First-principles data

ordered Nb0.5Ta0.5 (space group Cmmm, No. 65) / r2SCAN / ΔEf: 0.0 eV atom⁻¹
Ca2IrZnO6 (space group R3, No. 146) / MACE-MPA-0 (machine-learned potential) / ΔEf: -1.9 eV atom⁻¹
RuPt6Ni (space group P4/mmm, No. 123) / SevenNet-0 (machine-learned potential) / ΔEf: 0.0 eV atom⁻¹
TaTiV5Pd (space group Immm, No. 71) / PBEsol / ΔEf: 0.0 eV atom⁻¹
Ni2MnFe (space group Pmm2) / MACE-MPA-0 (machine-learned potential) / ΔEf: -0.1 eV atom⁻¹
IrCuAl (space group Imma, No. 74) / WC (remark: doubtful: it includes the strain energy of another functional's geometry) / ΔEf: -0.2 eV atom⁻¹
La4NiPdN4 (space group Cmmm, No. 65) / SevenNet-0 (machine-learned potential) / ΔEf: -1.1 eV atom⁻¹
Ca4ZnCu5Ga2 (space group Amm2, No. 38) / r2SCAN / ΔEf: -0.3 eV atom⁻¹